{"formula": "Ca2AgAuAs2", "sg": "P-6m2", "xc": "AM05", "N(E) within ~0.2 eV of EF [states/eV per atom]": 0.048}
{"formula": "C2H4N2Se2", "sg": "P21/c, No. 14", "xc": "PET-MAD-S 1.6+D3(BJ) (machine-learned potential)", "remark": "doubtful: it relaxed to a cell whose proportions differ from the given one's by over 8%", "V/N [Å³/atom]": 12.9}
{"formula": "double perovskite Sr2AlTaO6", "sg": "Fm-3m", "case": "+2% uniaxial strain along [110]", "xc": "AM05", "theoretical minimum direct energy gap [eV]": 3.530}
{"formula": "Sc2Ir11AuIn2", "sg": "I4/mmm, No. 139", "case": "cell parameters taken from Sc2Pt11AuIn2", "xc": "PBEsol", "N(E) within ~0.4 eV of EF [states/eV per atom]": 0.988}
{"formula": "Co2NiAl5", "sg": "R-3m", "case": "at 4.5 GPa", "xc": "PBEsol", "net magnetic moment μ [μ_B/atom]": 0.37}
{"formula": "SnAu2InBi", "sg": "P3m1", "xc": "MACE-MPA-0 (machine-learned potential)", "K0 [GPa]": 37}
{"formula": "CuSiBiS", "sg": "R3m", "xc": "LAK", "V/N [Å³/atom]": 24.7}
{"formula": "Zr4In2AlGa", "sg": "Cmmm", "case": "+2% biaxial strain in the (001) plane, other dimensions held", "xc": "r2SCAN-L", "N(E) within ~0.4 eV of EF [states/eV per atom]": 0.677}
{"formula": "PdTe5", "sg": "C2/m, No. 12", "case": "biaxially strained by -2% in the (001) plane", "xc": "r2SCAN", "V/N [Å³/atom]": 29.2}
{"formula": "ScIn3AlN5", "sg": "R3m, No. 160", "xc": "HISS", "theoretical minimum direct energy gap [eV]": 2.207, "hole conductivity effective mass (directional harmonic mean) [m_e]": 0.617}
{"formula": "Zn2MnO3", "sg": "P-3m1", "xc": "rigid-ion Morse (force field)", "K0 [GPa]": 166}
{"formula": "Hf3NiN", "sg": "Cmcm, No. 63", "xc": "PBEsol", "formation energy per atom [eV atom⁻¹]": -1.07}